Within r²SCAN, a (0001)-oriented TcBe3 surface [P63/mmc] is found to have a γ_surf of 2.33 J/m^2.
a (100)-oriented Li3Pr2(BO3)3 surface [P21/c] was studied in r²SCAN, where its γ_surf equals 0.88 J/m^2.
a (100)-oriented In8CAs7S31F surface [P1] was studied in r²SCAN+rVV10, where its γ_surf equals 0.36 J/m^2.
The (010) surface of Sr3GeO [Pnma] was studied in r²SCAN (remark: may be polar), where its γ_surf equals 0.89 J/m^2.
a (221)-oriented Cu3Au-type Pt3In surface was studied in r²SCAN, where its γ_surf equals 1.58 J/m^2.
a (110)-oriented WCo2Be surface [Fm-3m] was studied in r²SCAN, where its γ_surf equals 3.04 J/m^2.
Within r²SCAN, a (101)-oriented NiIrGe2 surface [Pmn21] (spin polarization neglected) is found to have a γ_surf of 1.51 J/m^2.
Within r²SCAN+rVV10, a (010)-oriented Sr9Bi2Te6 surface [P-1] is found to have a γ_surf of 0.74 J/m^2.
Within r²SCAN+rVV10, a (111)-oriented CsRbC2O4 surface [Pmc21] is found to have a γ_surf of 0.30 J/m^2.
The (130) surface of ScZr2C2N [Immm] was studied in r²SCAN, where its γ_surf equals 1.54 J/m^2.
a (130)-oriented MgRhIn2 surface [Cmcm] was studied in r²SCAN, where its γ_surf equals 0.87 J/m^2.
Within r²SCAN+rVV10, a (130)-oriented Li3Tl2Cd6InTe4Se8 surface [P2] is found to have a γ_surf of 0.47 J/m^2.
Within r²SCAN, a (11-1)-oriented Ta35WN18 surface [Cm] is found to have a γ_surf of 2.96 J/m^2.
Within r²SCAN, the (312) surface of Ti2Ru4AlSi [P4/mmm] is found to have a γ_surf of 2.89 J/m^2.
Within r²SCAN, the (11-20) surface of AcWN3 [R3c] is found to have a γ_surf of 1.32 J/m^2.
Within r²SCAN, a (111)-oriented BaCaSiO4 surface [Pnma] is found to have a γ_surf of 0.81 J/m^2.
Within r²SCAN, a (130)-oriented Zn2I3F surface [Cmc21] is found to have a γ_surf of 0.06 J/m^2.
a (110)-oriented Ca3Sn2O7 surface [Cmc21] was studied in r²SCAN, where its γ_surf equals 1.27 J/m^2.
Within r²SCAN, a (0001)-oriented KPa2P3 surface [P-3m1] is found to have a γ_surf of 0.57 J/m^2.
Within r²SCAN, a (111)-oriented β-YF3-type lutetium fluoride surface is found to have a γ_surf of 0.76 J/m^2.
Within r²SCAN+rVV10, a (001)-oriented KAs surface [P212121] is found to have a γ_surf of 0.31 J/m^2.
a (170)-oriented TiWB3 surface [Cmcm] was studied in r²SCAN, where its γ_surf equals 2.78 J/m^2.
a (112)-oriented Zr2W3Re surface [Pmma] was studied in r²SCAN, where its γ_surf equals 3.19 J/m^2.
a (210)-oriented Sr12PbBi5PtSc5O36 surface [P1] was studied in r²SCAN (remark: may be polar), where its γ_surf equals 1.22 J/m^2.